{"formula": "Li₃Bi", "sg": "#194", "case": "neutral vacancy on the Li sublattice (11-fold site), 24-atom cell, Li-rich", "xc": "r2SCAN+D3(BJ)", "remark": "doubtful: it includes the strain energy of another functional's geometry", "E_form [eV]": 1.66}
{"formula": "C49 TiSi₂", "case": "(001) face, 3.6 Å film", "xc": "PBEsol", "D(E) averaged from about 0.2 eV below to about 0.2 eV above E_F [states/eV per atom]": 0.737}
{"formula": "Sn₃GeO₈", "sg": "#71", "case": "neutral H interstitial defect, 24-atom cell", "xc": "PBE", "calculated widest band gap in the vicinity of the Fermi level [eV]": 0.736, "calculated HOMO-LUMO gap [eV]": 0.000}
{"formula": "zincblende GaP", "case": "neutral Ga self-interstitial, 32-atom cell, P-rich", "xc": "PBE", "E_form [eV]": 4.62}
{"formula": "CoNiGeSi", "sg": "#4", "xc": "r²SCAN", "D(E) averaged from about 0.2 eV below to about 0.2 eV above E_F [states/eV per atom]": 0.416}
{"formula": "Mg₂PCl", "sg": "#156", "case": "(112̄0) face, 9.9 Å film", "xc": "HSE06@PBE", "calculated E_g (direct) [eV]": 2.281}
{"formula": "SnGe₅Si₂", "sg": "#8", "case": "substitutional In impurity at the Ge site (site 2 of 3), 10% In", "xc": "PBE", "D(E) averaged from about 0.4 eV below to about 0.4 eV above E_F [states/eV per atom]": 0.187}
{"formula": "SnGe₂", "sg": "#156", "xc": "PET-OMat-S (machine-learned potential)", "cell volume per atom [A^3/atom]": 28.1}